Compound; Space group; System; Method; Median energy of the optical transitions [eV]; Energy relative to the unstrained cell [meV/atom]; Mean in-plane stress, positive in tension [GPa]
Zr2N2Te; Immm; ε_biax = +1% in the (001) plane; DFT (PBEsol); 3.620; 2.730; 2.348